We ran HSEsol on ScGa2N3 [P3m1] and found that its calculated widest band gap in the vicinity of the Fermi level is 3.534 eV and its calculated ε(lowest unoccupied) − ε(highest occupied) is 3.534 eV.